Calculated properties

[Sr(H2O)9]²⁺(aq), tricapped trigonal prismatic, singlet
functional: B3LYP-D4/C-PCM with no outer waters
largest harmonic wavenumber: 3852 cm⁻¹

NMe3 adsorbed on α-cristobalite SiO2(101) with 2.4 OSiMe3 and 2.4 OH per nm², coverage 0.61 per nm², intact
functional: RPBE-D3//r2SCAN+rVV10
remark: not checked against measurements; distant slab atoms move, so it may depend on the cell's size; one of several forms of this termination
adsorption energy (negative if bound): -0.53 eV

phosphosilicate glass (P/Si molar ratio 0.125, simulated as Si32P4O74), reaction P-O + H2O → P-OH + H-O of one molecule with one P-O bond, at one 1.54 Å bond picked as typical, with the attacked P bonded to 4 O, and the leaving O to 1 P and 1 Si at an angle of 157° to the bond
functional: PBE0-D3(BJ) on r2SCAN+rVV10 geometries
remark: not checked against measurements; the glass is a bond-switching model; other bonds change too
pre-reactive complex energy relative to the separated reactants (free molecule and empty glass): 0.31 eV

adsorbate-free MgO(100), reaction Mg* + Hacac(g) → Mg(acac)* + H* (on O) at a top Mg atom (originally bonded to 5 O), 1.41 nm² cell
functional: ωB97M-V//r2SCAN+rVV10
remark: not checked against measurements
ΔE of ligand uptake: -1.48 eV

substitutional Ti at the Rh site 4.3 Å below the Al/Rh-terminated RhAl(110) surface
functional: r2SCAN+rVV10 on rescaled rev-vdW-DF2 geometries
remark: the same calculation in rev-vdW-DF2 missed its lab check on pure metals
formation energy of substitutional Ti on the Rh site (referenced to the elemental solids): 2.54 eV

vacant O site in amorphous In–Ga–Zn oxide (In:Ga:Zn = 2:1:2), 161-atom sample no. 7, Fermi level at the conduction band minimum, against ½O2
functional: HSE06 (relaxed in HSE06)
remark: a learned potential made the glass; not checked against measurements; the highest saddle's energy is only estimated
sum of the lowest formation energy and the long-range migration barrier, charge +2: 3.14 eV

Fe adatom on a free-standing 1T-PtS2 monolayer containing a single top-layer S vacancy, where it lands from below
functional: r2SCAN+rVV10
remark: this method missed its lab check
height relative to the layer mid-plane (negative below): -2.14 Å

CH3CHCHC* → CH2CHCHC* + H* on Ru(0001)
functional: harmonic transition-state theory on optB88-vdW//rev-vdW-DF2
remark: the same calculation in rev-vdW-DF2 missed its lab check on barriers
decadic logarithm of the forward rate coefficient in s⁻¹ at 200 °C: 8.8
decadic logarithm of the forward rate coefficient in s⁻¹ at 300 °C: 9.4
decadic logarithm of the forward rate coefficient in s⁻¹ at 400 °C: 9.9
lg(k_rev/s⁻¹) at 300 °C, site-normalised, unit coverages: 5.8

amorphous Ga-Zn-O with Ga:Zn = 1:5, Zn atom (neighbours O at 1.97, 1.98, 1.99 and 2.00 Å; nearest metal Zn at 2.74 Å; 4.61 Å from the defect) at an O vacancy (charge +1; the missing O was bonded to 1 Ga and 2 Zn; nearest metals Ga at 1.8 Å, Zn at 1.9 Å, Zn at 2.0 Å, Zn at 3.2 Å and Ga at 3.2 Å)
functional: LAK on r2SCAN geometries
remark: not checked against measurements; a learned potential made the glass; the isotropic part lacks core polarization; this form is never the stable one in HSE06
isotropic value of the ⁶⁷Zn hyperfine A tensor: 10.1 MHz
principal ⁶⁷Zn HFCC (smallest in magnitude): 9.1 MHz
principal value of A(⁶⁷Zn) with the second-largest magnitude: 9.3 MHz
principal ⁶⁷Zn hyperfine coupling constant of largest magnitude: 12.0 MHz

hafnium monosilicide (HfSi) in Pnma, hafnium vacancy (VHf)
functional: r2SCAN meta-GGA
relaxation volume V_rel calculated with a supercell of 96 lattice sites: -2.4 Å3

the reaction CH3C(CH3)N* → CH3C(CH2)N* + H* on N-terminated ε-TaN(10-11)
functional: rev-vdW-DF2
remark: not checked against measurements
Δ_rE for separately adsorbed species: -1.12 eV

low-density a-InGaZnO4 (ρ = 5.24 g/cm³), In atom (bonded to 5 O; 3.28 Å from the defect) at an O vacancy (charge 0; the missing O was bonded to 1 In, 1 Ga and 1 Zn; nearest metals Ga at 1.5 Å, Zn at 1.7 Å, In at 2.3 Å, Zn at 3.0 Å and Zn at 3.2 Å)
functional: r2SCAN meta-GGA
remark: not checked against measurements; a learned potential made the glass; the structure isn't a minimum in HSE06; with the core hole its sign may differ
initial-state indium 1s core-electron binding energy minus its mean value in the film without defects: 0.09 eV
initial-state In 1s core-level binding energy shift relative to the same atom in the defect-free structure: -0.11 eV

Ir(C2H4)2Cp adsorbed on Si-terminated IrSi(011) (axes b < a < c)
functional: r2SCAN+rVV10//rev-vdW-DF2
remark: the same calculation in rev-vdW-DF2 missed its lab check on binding energies; an adsorbed state has a lower form, perhaps behind a barrier
ΔG_ads (harmonic approximation, 200 °C, 10 Pa): 0.06 eV
ΔG_ads (harmonic approximation, 300 °C, 10 Pa): 0.35 eV
ΔG_ads (harmonic approximation, 400 °C, 10 Pa): 0.64 eV

clean tungsten (110) surface, bis(cyclopentadienyl)dihydridomolybdenum adsorbed on a full inhibitor layer of acetic acid (bound by AcOH → C2H3O2* + ½ H2; 7.4 per nm²), 1.48 nm² cell
functional: optB88-vdW//r2SCAN+rVV10
remark: not checked against measurements
molecular ΔE_ads (negative for binding): -0.61 eV

germanium (Ge) in Fd-3m, Zn substituting for Ge at the 30° Shockley partial, Burgers vector 1/6⟨112⟩, line along ⟨110⟩, glide plane (111), core structure: glide set, with its core atoms paired along the line, one defect per 16.1 Å of line
functional: r2SCAN meta-GGA
nearest-neighbor distance of Zn in bulk, q = -2: 2.38 Å
Löwdin charge of Zn in the bulk, charge state -2: 1.28 e

brookite TiO2 with 1 Be for Ti and 1 O vacancy in 8 formula units, lowest arrangement found, stress-free, space group P1
functional: r2SCAN+rVV10
remark: not checked against measurements; the brookite cell is partly reconstructed; the brookite cell's phonons weren't tested
average Be bond length: 1.652 Å
effective coordination number of Be: 3.6
average Ti bond length: 1.916 Å
effective coordination number of Ti: 5.2

O dangling bond (backed by one Si) near the interface of SiO2 on Si(001), 3.8 Å into the amorphous SiO2 from interface 1, total charge 0, reaction: O-H → bare O + H on a nearby anion
functional: r2SCAN meta-GGA
remark: one path at one site in one model; a route with other bond changes is lower; not checked against measurements
forward activation energy: 2.58 eV
E_TS − E_FS: 0.29 eV

pristine p(2×2)-reconstructed Si(100) with buckled dimers, I atom (bonded to Si of the surface) of reacted SiH2I2 (split into H2ISi (on Si) and I (on Si)), coverage 0.85 per nm²
functional: HSE06 ΔSCF on r2SCAN+rVV10 geometries
remark: its lab check passed, but had no case like this; other products may be lower
I 3d5/2 core-electron binding energy (CEBE) from the adsorbate-free substrate's vacuum level on a scale anchored to one measured line: 624.67 eV

adsorbate-free Mo(110), C atom (in C6H14N; bonded to H, N and 2 C; one of 2 alike) of the adsorbed product of the step SiH3(NiPr2) → SiH3* + NiPr2*, coverage 0.89 per nm²
functional: r2SCAN+rVV10
remark: the product may have lower forms
bonded C–H distance: 1.12 Å
bonded C–N distance: 1.49 Å
bonded C–C distance: 1.53 Å
vertical distance above the highest heavy atom of the adsorbate-free surface: 2.7 Å

Y–O bond cleavage in Y(OH)2(H2O)-OY(OH)2(H2O) (a cluster model of Y2O3) by HF2⁻ in aqueous solution, 3 further explicit waters, etchant at 1 mol/L, a path on which the metal first binds the new group
functional: ωB97M-V/C-PCM//B3LYP-D4
remark: this method missed its lab check; includes the metal's uptake of water; the metal may hold too few waters; forms with a further bridge, which can be much lower, were left out
ΔG_RC relative to isolated reactants (T = 25 °C): -90.6 kJ/mol
G_rel of the 1st TS (forming Y–F bond, 25 °C, zero at separated reactants): -71.1 kJ/mol
relative Gibbs energy of intermediate 1 (bond intact, new group other than H2O on the metal center, 25 °C, separated reactants = 0): -157.8 kJ/mol
G_rel(TS2) at 25 °C (Y–F bond making, isolated reactants = 0): -107.1 kJ/mol
ΔG of the second intermediate vs. separated reactants (bond intact, new ligand other than H2O on the metal, 25 °C): -191.5 kJ/mol
relative Gibbs energy of TS3 (Y-O scission, 25 °C, separated reactants = 0): -126.7 kJ/mol

gaseous GeH3(OSiMe3)⁺, doublet, cation of: (trimethylsiloxy)germane
functional: ωB97X-D3(BJ)
distance from central Ge to ligand H: 1.527 Å
distance between the germanium and oxygen atoms: 1.829 Å
narrowest H–Ge–H angle: 113 degrees
widest angle at germanium between two Ge–H bonds: 115 degrees
minimum H-Ge-O angle: 104 degrees
widest angle at germanium between Ge–H and Ge–O bonds: 105 degrees

HZO (HfZrO4) in Cmmm, hafnium-site iron (FeHf)
functional: HSE06 hybrid DFT
remark: less sure for a partly filled d or f shell; a charge may not be stable; the carriers may be the host's own; the host's gap may be too narrow; this method missed its lab check
(1+/2+) defect level above the top of the valence band: 0.43 eV
(1+/2+) defect level below the bottom of the conduction band: 4.89 eV

MoO2Br2···SiH3OH reactant complex on the gas-phase pathway to MoO2(OSiH3)Br + HBr, singlet; second reactant: a molecular model of a lone silanol, in its smallest model; surface modeled: silica
functional: PBE0-D3(BJ)//ωB97X-D3(BJ)
remark: not checked against measurements
enthalpy relative to the separated reactants at 298 K: -28.8 kJ/mol

gas-phase dissociative electron attachment e⁻ + Si(O)HMe → Si(O)H⁻ + CH3
functional: CCSD(T)//ωB97X-D3(BJ)
remark: not checked against measurements
thermodynamic threshold energy at 0 K: 1.56 eV